Compound; Symmetry; Case; Method; Remark; Result
amorphous In-Ga-Zn-O (In:Ga:Zn = 2:3:1); -; "O atom (bonded to 2 Ga and 1 Zn; 3.13 Å from the defect) at interstitial H (charge -1; as a hydroxyl; nearest metals Ga at 2.4 Å, Zn at 2.6 Å, In at 2.8 Å, Ga at 3.0 Å and Ga at 3.1 Å)"; LAK on r2SCAN geometries; "such values missed their lab check; a learned potential made the glass; metals trap two of the electrons, and in HSE06 such forms are almost never as stable as charge +1; includes a lasting rearrangement of the glass"; NQCC C_Q for ¹⁷O 4.58 MHz
MoP; P-6m2; N in an interstitial position, p(NH3) = p(H2) = 1 bar, assuming no compound formation; r2SCAN+rVV10 on rescaled r2SCAN geometries; not checked against measurements; "common logarithm of the equilibrium N-to-host atom ratio in solid solution at 100 °C -41.4; common logarithm of the equilibrium N-to-host atom ratio in solid solution at 400 °C -22.5; common logarithm of the equilibrium N-to-host atom ratio in solid solution at 800 °C -13.6"
dried amorphous SiO2 substrate with exposed, strained silicon sites and 1.4 × 10¹⁴ free OH groups per cm²; -; "O atom (bonded to C and Si; one of 3 alike) of intact adsorbed Si(OEt)4, areal coverage of 0.69 per square nanometer"; r2SCAN ΔSCF on r2SCAN+rVV10 geometries; "its lab check passed, but had no case like this; one small patch, and a learned potential made the glass; the surface is metastable, as it has a lower form; at best metastable, as a reacted form is lower"; "O 1s binding energy (referenced to the vacuum level of the adsorbate-free surface, calibrated to one measured line) 538.71 eV; binding energy offset of the oxygen 1s photoemission peak from the substrate's own peak 0.54 eV; O 1s CLS in the initial-state approximation, relative to the substrate peak 0.50 eV; O 1s core-level shift from the substrate line (final-state part only) 0.04 eV"
Ga7AlAs8; F-43m; Ru replacing Al, ordered compound, μi set to the pure elements; rev-vdW-DF2 with HSE06 band edges; not checked against measurements; "formation energy (EF = Eg/2) 2.59 eV; q minimizing the formation energy E_f(q) at EF = Eg/2 above the VBM 1 e"
short-circuited Cr/PbZr0.5Ti0.5O3/Cr heterostructure (tetragonal P4mm film, all layers (001)-oriented); -; 17 cation planes thick, ending in PbO, ordered alloy, bcc Cr strained to fit the film, abrupt single-domain model; r2SCAN+rVV10; "this method missed its lab check; sensitive to spin; a band edge is near the Fermi level in r2SCAN+rVV10, so carriers may spill into the film; includes any change in the interface's bonding"; λ_eff -0.011 Å
one Ta atom on free-standing monolayer 1H-MoS2 with two S vacancies, one in each face and as close as they can be, at 4% biaxial tension; -; -; r2SCAN+rVV10; "not checked against measurements; leaving the opening costs more"; energy barrier for passing through the monolayer from the landing site 1.82 eV
α-In2Se3-type monolayer AlInSe3 (Se-Al-Se-In-Se, bottom to top); -; the polar form is the one with its fourfold metal below, uniform polarization reversal at fixed lattice, at the transition state; r2SCAN+rVV10; not checked against measurements; "d_min(Al–Se) for Al with CN = 6 2.47 Å; longest Al–Se bond length (6-fold coordinated Al) 3.05 Å; d_min(In–Se) for In with CN = 6 2.54 Å; longest In–Se bond length (6-fold coordinated In) 3.75 Å"
slab model of the monoclinic Hf0.5Zr0.5O2 (-111) surface (P21/c, free-standing, 6 cation layers); -; Hf and Zr in alternate planes, bare, 2 Sc on Hf sites and 1 O vacancy per 44 Å² cell, dopants in the second cation layer; r2SCAN+rVV10; "not checked against measurements; includes a move of the O vacancy to the surface; the k-mesh can miss a band edge"; "ionization energy of the surface near the dopants 6.14 eV; ionization potential on the side away from the dopants 6.82 eV; electron affinity (EA) at the face closest to the dopants 2.26 eV; electron affinity (EA) at the face farther from the dopants 2.94 eV; theoretical band-gap energy (counting any surface states) 3.88 eV"
Al3Sc; Pm-3m; L1₂, equal biaxial tensile strain within (110), zero stress normal to the plane; r²SCAN; -; "energy relative to the unstrained crystal at 0.8% in-plane biaxial strain 1.5 meV/atom; energy relative to the unstrained crystal at 2% in-plane biaxial strain 9.4 meV/atom; energy relative to the unstrained crystal at 4% in-plane biaxial strain 35.0 meV/atom; energy relative to the unstrained crystal at 6% in-plane biaxial strain 74.3 meV/atom; energy relative to the unstrained crystal at 8% in-plane biaxial strain 124.9 meV/atom; energy relative to the unstrained crystal at 10% in-plane biaxial strain 183.8 meV/atom"
hydroxyl-covered (0001) face of alpha-Al2O3 with 15.3 bridged OH groups/nm²; -; "band of the O-H stretch of hydrogen-bonded OH bonded to two Al (the higher in wavenumber of 2 such; one mode per cell) at the reacting site after the step O-SiMe3* + AlMe3 → O-AlMe2* + SiMe4 (earlier: SiMe3(NMe2) binds at O-H and loses NMe2 as HNMe2), 1.4 nm² per periodic cell"; rev-vdW-DF2; "such values missed their lab check in r2SCAN+rVV10; the product may have lower forms"; harmonic frequency 3701 1/cm
otherwise H-covered 4H-SiC(11-20); -; "reaction SiCl3CH3(g) → SiCl2CH3* + Cl* (dissociative adsorption; SiCl2CH3 goes to the C atom and Cl to the Si atom) at two bonded surface atoms (bare Si and bare C), 1.07 nm² cell"; r2SCAN+rVV10; so low a frequency is only rough; lower bound on the imaginary frequency of the transition state 94 1/cm
gaseous SiHI; -; name: iodosilylene; G0W0@ωB97X-D3(BJ)//ωB97X-D3(BJ); -; "ionization energy of occupied level 1, counted from the highest, degenerate levels grouped 9.1 eV; ionization energy of occupied level 2, counted from the highest, degenerate levels grouped 10.4 eV; ionization energy of occupied level 3, counted from the highest, degenerate levels grouped 12.1 eV; ionization energy of occupied level 4, counted from the highest, degenerate levels grouped 16.5 eV"
Pca2_1 Hf0.5Zr0.5O2(111) ferroelectric capacitor with Pt(111) electrodes under short-circuit boundary conditions; -; 6 cation planes thick, ordered alloy, fcc Pt strained to fit the film, abrupt single-domain model, polarization counted from cubic fluorite, with 1 O removed for each outermost cation at its top interface, at the bottom electrode; PBEsol with a finer k-mesh on r2SCAN+rVV10 geometries; "the same calculation in r2SCAN+rVV10 missed its lab check; an electrode reconstructed; includes any change in the interface's bonding"; ΔφBn on switching P from pointing toward the electrode to pointing away from it -0.17 eV
rhombohedral YOF; R-3m; Ba on Y's site, with the pure elements as reservoirs; rev-vdW-DF2 with HSE06 band edges; not checked against measurements; "formation energy (EF = Eg/2) 3.22 eV; q minimizing the formation energy E_f(q) at EF = Eg/2 above the VBM -1 e"
C_Si substitutional defect at the (111) twin boundary of MnP-type NiSi; -; solute coverage 0.88 atoms/nm²; r²SCAN; -; "minimum C–Si separation 1.90 Å; minimum C–Ni separation 2.04 Å; normal expansion relative to the clean grain boundary -0.08 Å"
AlP (F-43m) with Te on 1.56% of the P sites (3.8×10²⁰ cm⁻³); -; periodic array of neutral dopants, at the undoped r2SCAN lattice; r²SCAN; not checked against measurements; "mean lattice strain Δa/a on cell relaxation 0.143 %; (Δa/a)/N_dopant 3.75 Å^3; theoretical energy gap change attributable purely to doping-induced lattice strain 0.008 eV"
interstitial F at the coincidence interface of Si-terminated NiSi2(111) with N-terminated TiN(111); -; one solute atom per 0.88 nm², matched at 7:12 surface cells, rotated by 10.9°, TiN strained by -2.8% and -2.8%; GGA-PBEsol; "the same calculation in r2SCAN missed its lab check; an idealized interface, with no sites tried inside the TiN; the fracture surfaces are metastable; the conductor would break within itself first"; change in Griffith work of interfacial separation per solute atom (Rice-Wang, negative if embrittling), solute on the TiN fracture surface -0.79 eV
bare Rh(111) surface; -; ordered monolayer of the carboxylic acid C12H24O3 (R-COOH → RCOO* + ½ H2, R = 11-hydroxyundecyl), coverage 4.02 molecules nm⁻², 1 per surface cell; r2SCAN+rVV10 on rev-vdW-DF2 geometries; not checked against measurements; "grafting energy per molecule from the vapour onto the ungrafted surface (favourable when negative) -2.01 eV; bare-surface work function Φ0 5.24 eV"
a rearranged form of bare monoclinic HfO2(001), after adsorbing 11.4 HBr per nm²; -; 1.05 nm² cell; r2SCAN+rVV10; "a rebuilt layer, which a real surface needn't reach; from a provisional projection"; "initial mean ICOHP of the O–Hf back bonds that survive modification, for surface O that ends up lifted and bonded to 2 added H -7.65 eV; post-modification average ICOHP of the intact back-bonds to Hf from a raised surface O coordinated to 2 added H -3.67 eV"
amorphous In-Ga-Zn-O (In:Ga:Zn = 1:2:1); -; In atom (bonded to 5 O at 2.05 to 2.54 Å), melt-quench model no. 7, without defects; HSE06 on r2SCAN geometries; "such values missed their lab check, which had only other elements; a learned potential made the glass"; ¹¹⁵In NQCC (C_Q) -350 MHz
α-quartz GeO2; P3121; N on O's site next to Y on Ge's site, charge 0, spin 1, about C1 symmetry, nucleus: O with 1 Ge at 1.70 Å and 1 Y at 2.08 Å, 2.91 Å from the atom with the most spin; r2SCAN on HSE06 geometries; -; "¹⁷O NQCC -5.84 MHz; Voronoi spin population of the atom 0.028 electrons"
o-Hf0.5Zr0.5O2(100) on a-SiO2; -; "O atom (bonded to 1 Si at 1.64 Å, 1 Hf at 2.15 Å and 1 Zr at 2.21 Å; 3.0 Å from the defect's centre; 0.1 Å into the orthorhombic Hf0.5Zr0.5O2 from the interface) at an O vacancy with added F (charge +1; 0.7 Å into the orthorhombic Hf0.5Zr0.5O2 from the interface) in a stack"; HSE; "one small model of the interface; the alloy is an ordered stand-in"; ground-state IAO charge of O -0.85 e
F impurity at the hcp Ru (11-23)[1-100] symmetric tilt GB; -; substituted for Ru, areal solute concentration 1.21 atoms/nm²; r2SCAN + Landauer transport; "this method missed its lab check on pure metals' clean boundaries; may not be converged"; "change in specific resistance relative to the clean grain boundary 0.050 fΩ m²; ASR (area-specific resistance) 0.699 fΩ m²; electron reflection coefficient R (mean) 54.9 %; area-normalized Landauer conductance 0.7855 ×10¹⁵ S/m²"
on-surface decomposition of Mo(N(CH3)2)4* to Mo(N(CH3)2)3* and N(CH3)2* on Mo(110) with an Si coverage of 11.4 per nm²; -; slab cell with a surface area of 1.75 nm²; harmonic transition-state theory on rev-vdW-DF2; "this method missed its lab check on clean surfaces' barriers; includes a transfer of charge that depends on the cell, and is probably overstated; the surface itself rearranges; DFT didn't follow the whole path; may be too fast, as any rise to the separated fragments isn't counted"; "base-10 logarithm of the forward reaction rate constant in s⁻¹ at 200 °C 7.9; base-10 logarithm of the forward reaction rate constant in s⁻¹ at 300 °C 8.4; base-10 logarithm of the forward reaction rate constant in s⁻¹ at 400 °C 8.8"
N(CH3)2(ads) on NiAl(100) with Al termination; -; -; rev-vdW-DF2; -; "nearest-neighbour N_ads–Al_surf distance 2.06 Å; r(C–H) within the adsorbate 1.10 Å; r(C–N) within the adsorbate 1.48 Å"
Si(100)-(2×1):H,OH with one of each on every dimer and all OH along the same edge of the row; -; "C atom (in a molecule with no bond to the surface; bonded to H and 2 N) of intact adsorbed imidazole, areal coverage of 0.85 per square nanometer"; r2SCAN ΔSCF on r2SCAN+rVV10 geometries; "not checked against measurements; the surface is metastable, as it has a lower form"; "core-level C 1s binding-energy shift (relative to C bonded to H and 2 N in gaseous imidazole) -0.43 eV; initial-state part of the C 1s shift (relative to C bonded to H and 2 N in gaseous imidazole) 1.02 eV; final-state (screening) part of the C 1s shift (relative to C bonded to H and 2 N in gaseous imidazole) -1.45 eV"
gaseous AlMePh; -; name: methyl(phenyl)aluminium; binary-encounter-Bethe (BEB) theory on G0W0 levels//ωB97X-D3(BJ); this method missed its lab check; maximum total electron ionization cross section σ_max 21.3 Å²
amorphous In-Ga-Zn oxide (In:Ga:Zn = 2:1:3); -; "O atom (bonded to 1 In and 3 Zn; 3.67 Å from the defect) at interstitial H (charge -1; as H on metal; nearest metals In at 1.8 Å, Ga at 1.9 Å, Zn at 2.5 Å, Zn at 3.2 Å and In at 3.3 Å)"; HSE06 on r2SCAN geometries; "such values missed their lab check; a learned potential made the glass; usually not the lowest form at this charge; includes a lasting rearrangement of the glass; the sign means little, as η is near 1"; NQCC C_Q for ¹⁷O -2.29 MHz
Re; P63/mmc; free-standing 3.11 nm thick (10-10) film, 26 atomic layers, both faces Re-terminated and cut 0.80 Å above the next layer, 300 K, current along [0001]; PBEsol + non-self-consistent spin-orbit coupling on rescaled r2SCAN geometries; not checked against measurements; "ballistic conductance per unit width at E − EF = -0.2 eV 38.8 G₀/nm; ballistic conductance per unit width at E − EF = -0.1 eV 33.7 G₀/nm; ballistic conductance per unit width at E − EF = +0.1 eV 33.2 G₀/nm; ballistic conductance per unit width at E − EF = +0.2 eV 32.7 G₀/nm"
wurtzite CdSe; -; Pt in an interstitial position; r2SCAN+rVV10 with HSE06 band edges; a lower state may be missing; "ZPL (e⁻ capture at q = +1) 1.04 eV; dFC (electron capture, initial charge state +1) 0.52 eV; 300 K emission peak width (FWHM) for capture of a CBM electron by the +1 charge state 0.39 eV"
NbN; Fm-3m; under equibiaxial tensile strain in the (111) plane, relaxed along the normal; r²SCAN; in r2SCAN the structure is unstable, or nearly so, even before it's strained; "energy relative to the unstrained crystal at 12% in-plane biaxial strain 322.7 meV/atom; energy relative to the unstrained crystal at 12.9% in-plane biaxial strain 364.4 meV/atom; energy relative to the unstrained crystal at 14% in-plane biaxial strain 412.7 meV/atom; energy relative to the unstrained crystal at 16% in-plane biaxial strain 486.4 meV/atom"
Si–Si bond scission in SiH3-SiH3 (Si cluster model) by aqueous HF2⁻; -; 2 extra explicit H2O, [etchant] = 1 M, associative pathway; PBE0-D3(BJ)/SMD//B3LYP-D4; "this method missed its lab check; the change with temperature is unreliable"; log10 of the pseudo-first-order Eyring rate constant per bond in s⁻¹ at 80 °C and 1 mol/L etchant -3.4